Computed values

TlSrCeCl6 (P-31c, no. 163) by r2SCAN+U -> nearest neighbours (Ce–Cl) 2.78 Å, nearest neighbours (Sr–Cl) 2.90 Å, nearest neighbours (Tl–Cl) 3.24 Å
Ba2AgZn2 (Amm2) by r²SCAN -> nearest neighbours (Ag–Zn) 2.64 Å, nearest neighbours (Ba–Ag) 3.41 Å, nearest neighbours (Ba–Zn) 3.42 Å